quartz (SiO$_2$) (P3$_2$21, No. 154), Ga atom occupying a Si lattice site complexed with a N atom occupying an O lattice site, charge -1, spin 1/2, about C1 symmetry, nucleus: N with 1 Si at 1.69 Å and 1 Ga at 1.87 Å, part of the defect and with the most spin; PBEsol on HSE06 geometries; ¹⁴N Fermi contact hyperfine constant 17.9 MHz; axial part b of the ¹⁴N hyperfine interaction (A∥ = a$_{iso}$ + 2b) 38.0 MHz; quadrupolar coupling constant C$_Q$ for nitrogen-14 5.38 MHz; integrated spin magnetization in the atom's Voronoi volume 0.864 electrons
amorphous In-Zn mixed oxide with a molar In-to-Zn ratio of 1:3, Zn atom (bonded to 4 O; 2.51 Å from the defect) at interstitial H (charge +1; as a hydroxyl; nearest metals Zn at 2.4 Å, Zn at 2.5 Å, Zn at 2.5 Å, Zn at 2.5 Å and In at 2.6 Å); r²SCAN (remark: such values missed their lab check; a learned potential made the glass; the sign means little, as η is near 1); ⁶⁷Zn quadrupole coupling constant (C_Q) 21.6 MHz; electric-field-gradient (EFG) asymmetry η 0.95
adsorbate-free Pd(111), Cl atom (bonded to 3 Pd of the surface) of the adsorbed product of the step MoO2Cl2 → MoO2Cl* + Cl*, adsorbate coverage of 0.95 per nm²; r2SCAN ΔSCF on r2SCAN+rVV10 geometries (remark: not checked against measurements; the product may have lower forms); Cl 2p3/2 core-electron binding energy shift (ΔCEBE) relative to Cl bound to Mo in an isolated MoO$_2$Cl$_2$ molecule once the adsorbate-free substrate's work function is added -3.31 eV; initial-state contribution to the chlorine 2p3/2 chemical shift from chlorine bonded to molybdenum in MoO$_2$Cl$_2$ vapour, corrected by adding the adsorbate-free substrate's work function -0.06 eV; Cl 2p3/2 BE shift due to final-state effects, referenced to Cl bound to Mo in MoO$_2$Cl$_2$ vapor (WF of the adsorbate-free surface added to the BE) -3.25 eV
gas-phase abstraction reaction of MoOF$_4$ with CH$_3$ to give MoOF$_3$ and CH$_3$F; ωB97M-V//ωB97X-D3(BJ) (remark: this method missed its lab check on activation energies); enthalpic barrier at 298 K from infinitely separated reactants along the doublet reaction path 41.3 kJ/mol
glassy InGaZnO$_4$, O atom (neighbours Ga at 1.88 Å (which has 5 O), Zn at 2.08 Å (4 O), In at 2.12 Å (5 O), Zn at 2.44 Å (5 O)), non-defective cell, melt-quench realization 7; LAK ΔSCF on r2SCAN geometries (remark: not checked against measurements; a learned potential made the glass); O 1s core-level shift (CLS) from the mean O binding energy in the pristine film -0.39 eV
neon–antimony neutral-atom pair in isolation, lowest state found, E(AB) − E(A) − E(B); scalar-relativistic PBE0 (remark: not checked against measurements); interatomic potential at 1.1 Å 56.21 eV; interatomic potential at 1.2 Å 35.64 eV; interatomic potential at 1.3 Å 23.02 eV; interatomic potential at 1.4 Å 15.21 eV; interatomic potential at 1.5 Å 10.33 eV; interatomic potential at 1.6 Å 7.245 eV
wurtzite AlN, As atom occupying a N lattice site, charge +3, spin 1/2, about C1 symmetry, nucleus: N with 4 Al at 1.83 to 1.92 Å, 3.19 Å from the atom with the most spin, mean of 2 alike; HSE; local p-channel spin population (PAW-sphere projection) 0.056 electrons
the gas-phase ion-pair formation e⁻ + SeCl3 → SeCl2⁺ + Cl⁻ + e⁻; ωB97M-V//ωB97X-D3(BJ) (remark: not checked against measurements); thermodynamic threshold (T = 0 K) 6.67 eV